Calculated properties

[vdW-DF-cx] rhombohedral RuTi4 (R-3m), (11-20) face, film 6.6 angstroms in thickness: density of states within about 0.2 eV of the Fermi energy = 1.574 states/eV per atom
[HISS] orthorhombic Mo2W3Nb (Imma), (1 1 0) face, film 4.0 angstroms in thickness: calculated band gap E_g = 0.00 eV
[hybrid DFT (HSE06)] GeO2 (Cc): calculated E_g^dir = 5.538 eV; vs lab value: GeO2 (rutile, P42/mnm): optical gap = 5.35 eV (direct-allowed transition)
[DFT (LDA)] Zr4S5SeTe2 (Pm), Br substituting for S (site 5 of 5), 1 in 15: density of states within about 0.4 eV of the Fermi energy = 0.304 states/eV per atom